| crystal | symmetry | functional | result |
|---|---|---|---|
| SrLa2Cu6 | P6/mmm, no. 191 | r2SCAN | bulk modulus B 64 GPa |
| Na2InNpSe4 | P2/m | r2SCAN+rVV10 | atomic volume 25 Å^3/atom |
| Pt(NH3)2(OH)2Cl2 | P2_1/m, no. 11 | r2SCAN+rVV10 | occupation n_2p per O atom 4.9; occupied O 2p band center relative to the valence band maximum -3.21 eV; occupation n_3p per Cl atom 5.5; occupied Cl 3p band center relative to the valence band maximum -2.03 eV |
| Sr5Sn2 | C2/c, no. 15 | r2SCAN | formation energy from the elements -0.6 eV per atom |